Simulation summary

Ca8As5Se in I-4 | r2SCAN | unit-cell edge length a 8.913 Å | c-axis lattice parameter 8.927 Å
Cd2ZnHg3S3Se3 in Cm | HSE06 | onset of the high-absorption region (α ≥ 10/μm) 2.451 eV | refractive index at a wavelength of 193 nm 2.548 | extinction coefficient at 193 nm 1.646
ZnAgCuBr$_{4}$ in P222 | HSE06 | calculated band-gap energy 2.81 eV
Tl$_{2}$SeBr$_{6}$ in I4/m, neutral Se on the Br site (site 1 of 2), 36-atom cell, from the pure elements | LDA (remark: doubtful: it includes the strain energy of another functional's geometry) | energy of formation 2.24 eV